Computed values

## monoclinic TiSSe (P2/m)
PBE results
density of states N(E) averaged over approximately E_F ± 0.2 eV: 0.244 states/eV per atom

## rhombohedral WZr4C5 (R-3m), +2.4% strain applied along the [0001] axis
PBEsol results
density of states N(E) averaged over approximately E_F ± 0.2 eV: 0.231 states/eV per atom
strain energy: 8.340 meV per atom
axial stress under uniaxial loading (tensile positive): 9.557 GPa

## orthorhombic MnTaB2 (Amm2), biaxially strained by +1.5% in the (010) plane, cell otherwise fixed
vdW-DF-C09 results
density of states N(E) averaged over approximately E_F ± 0.2 eV: 0.543 states/eV per atom
avg. Fermi velocity v_F: 2.988 10⁵ m/s
spin polarization near the Fermi level: 34.76 %
largest atomic spin magnetic moment: 1.744 Bohr magnetons

## rhombohedral Sn2Si3C2Ge3 (R3m), -2.4% isotropic strain within the (0001) plane
PBEsol results
density of states N(E) averaged over approximately E_F ± 0.2 eV: 0.247 states/eV per atom
strain energy: 9.668 meV per atom
mean biaxial stress (tension positive): -2.815 GPa

## cubic ZnNiZr6 (Pm-3)
PBE results
density of states N(E) averaged over approximately E_F ± 0.2 eV: 1.332 states/eV per atom

## cubic Ni3Fe (Pm-3m), lattice fixed to that of FePd3
r2SCAN results
density of states N(E) averaged over approximately E_F ± 0.2 eV: 0.656 states/eV per atom
avg. Fermi velocity v_F: 3.418 10⁵ m/s
spin polarization near the Fermi level: -48.88 %
largest atomic spin magnetic moment: 3.447 Bohr magnetons
expt.: unstrained Ni3Fe (Cu3Au type (L1_2), Pm-3m): ordered moment = 2.97 μB (for Fe, 298 K, neutron diffraction and magnetization)

## Heusler ScCu2In (Fm-3m)
PBE results
density of states N(E) averaged over approximately E_F ± 0.2 eV: 0.378 states/eV per atom
avg. Fermi velocity v_F: 6.023 10⁵ m/s
Drude plasma energy ħω_p averaged over directions: 4.802 eV
ρ × λ (directional average): 13.42 10⁻¹⁶ Ω m²

## orthorhombic PtIrGe2 (Pmn21), at 3 GPa
PBEsol results
density of states N(E) averaged over approximately E_F ± 0.2 eV: 0.147 states/eV per atom

## NiAs-type PtSb (P63/mmc), -1% isotropic strain within the (11-20) plane
revTPSS results
density of states N(E) averaged over approximately E_F ± 0.2 eV: 0.460 states/eV per atom

## rhombohedral Ni4GeSi3 (R3), -0.5% isotropic strain within the (11-20) plane
PBE results
density of states N(E) averaged over approximately E_F ± 0.2 eV: 0.335 states/eV per atom

## cubic NiFeTa6 (Pm-3)
PBEsol results
density of states N(E) averaged over approximately E_F ± 0.2 eV: 0.732 states/eV per atom

## VSnS4, sheet, +2% biaxial strain in its plane
r2SCAN results
density of states N(E) averaged over approximately E_F ± 0.2 eV: 0.332 states/eV per atom
spin polarization near the Fermi level: 81.51 %
largest atomic spin magnetic moment: 0.986 Bohr magnetons

## monoclinic Al5CuPt2 (Pm)
PBE results
density of states N(E) averaged over approximately E_F ± 0.2 eV: 0.300 states/eV per atom

## cubic CuTi3 (Pm-3n)
rVV10 results
remark: doubtful: the average over energy may be far from the value at the Fermi level itself, and can even change the other way
density of states N(E) averaged over approximately E_F ± 0.2 eV: 1.367 states/eV per atom

## orthorhombic Al2GaLa2As (Imm2), +1.6% isotropic strain within the (001) plane
PBE results
density of states N(E) averaged over approximately E_F ± 0.2 eV: 0.252 states/eV per atom
strain energy: 4.276 meV per atom
mean biaxial stress (tension positive): 1.680 GPa

## TiPdGe (P-62m)
r2SCAN results
density of states N(E) averaged over approximately E_F ± 0.2 eV: 0.446 states/eV per atom

## AgCu2In (F-43m), at 2 GPa
r2SCAN+SOC results
density of states N(E) averaged over approximately E_F ± 0.2 eV: 0.253 states/eV per atom
avg. Fermi velocity v_F: 13.41 10⁵ m/s

## L10 NiCu (P4/mmm), +3% uniaxial deformation along [100], cell otherwise fixed
PBEsol results
remark: doubtful
density of states N(E) averaged over approximately E_F ± 0.2 eV: 1.193 states/eV per atom

## monoclinic Mo3W2Ta (Pm), +0.75% strain applied along the [100] axis
PBE results
density of states N(E) averaged over approximately E_F ± 0.2 eV: 0.447 states/eV per atom

## orthorhombic Zn4PtFeMn2 (Pmmm), +2% uniaxial deformation along [100], cell otherwise fixed
PBEsol results
density of states N(E) averaged over approximately E_F ± 0.2 eV: 0.650 states/eV per atom
spin polarization near the Fermi level: -53.56 %
largest atomic spin magnetic moment: 3.256 Bohr magnetons
strain energy: 3.659 meV per atom
axial stress under uniaxial loading (tensile positive): 4.364 GPa

## tetragonal Pb4AuRh (I422), +1.6% uniaxial deformation along [110], cell otherwise fixed
r2SCAN results
density of states N(E) averaged over approximately E_F ± 0.2 eV: 0.504 states/eV per atom

## trigonal Au2Li (P-3m1), +2.4% isotropic strain within the (0001) plane
PBE results
density of states N(E) averaged over approximately E_F ± 0.2 eV: 0.253 states/eV per atom
avg. Fermi velocity v_F: 11.74 10⁵ m/s

## orthorhombic Si9C (Imm2)
PBEsol results
density of states N(E) averaged over approximately E_F ± 0.2 eV: 0.040 states/eV per atom

## cubic MgInLi2 (Fm-3m), at 2 GPa
WC results
density of states N(E) averaged over approximately E_F ± 0.2 eV: 0.286 states/eV per atom

## tetragonal AlIn2N2Sb (I-4m2)
rev-vdW-DF2 results
remark: doubtful
density of states N(E) averaged over approximately E_F ± 0.2 eV: 0.306 states/eV per atom

## Zr2N (P42/mnm)
PBEsol results
density of states N(E) averaged over approximately E_F ± 0.2 eV: 0.509 states/eV per atom

## hexagonal MoAsF (P-6m2)
rVV10 results
density of states N(E) averaged over approximately E_F ± 0.2 eV: 0.740 states/eV per atom
spin polarization near the Fermi level: 39.88 %
largest atomic spin magnetic moment: 0.548 Bohr magnetons

## monoclinic NiCo2Fe (C2/m), +3% uniaxial deformation along [010], cell otherwise fixed
LDA results
density of states N(E) averaged over approximately E_F ± 0.2 eV: 1.133 states/eV per atom
avg. Fermi velocity v_F: 2.530 10⁵ m/s
spin polarization near the Fermi level: -70.19 %
largest atomic spin magnetic moment: 2.659 Bohr magnetons

## ZrPtSi2 (Pmn21), -1.2% biaxial strain in the (010) plane
vdW-DF-cx results
density of states N(E) averaged over approximately E_F ± 0.2 eV: 0.255 states/eV per atom

## monoclinic SnRuSr2O6 (C2/m)
PBE results
density of states N(E) averaged over approximately E_F ± 0.2 eV: 0.495 states/eV per atom
spin polarization near the Fermi level: -99.81 %
largest atomic spin magnetic moment: 1.239 Bohr magnetons

## monoclinic InCo2Sb (C2/m), biaxially strained by -4.5% in the (100) plane, cell otherwise fixed
PBEsol results
density of states N(E) averaged over approximately E_F ± 0.2 eV: 0.794 states/eV per atom
strain energy: 75.96 meV per atom
mean biaxial stress (tension positive): -18.71 GPa

## TaMoCSi (R3m), +0.8% biaxial strain in the (0001) plane
PBEsol results
density of states N(E) averaged over approximately E_F ± 0.2 eV: 0.793 states/eV per atom
avg. Fermi velocity v_F: 3.793 10⁵ m/s
strain energy: 1.219 meV per atom
mean biaxial stress (tension positive): 1.790 GPa